Simulation summary

| compound | symmetry | system | theory | remark | N↑ − N↓ summed over all Nb atoms [electrons] | N↑ − N↓ summed over all Si atoms [electrons] |
|---|---|---|---|---|---|---|
| diamond cubic Si | Fd-3m | Nb at an interstitial site (Nb_{i}), spin-1/2 defect with charge 0 in a roughly C_3v configuration | HSE06 | sensitive to the k-mesh | 0.42 | 0.58 |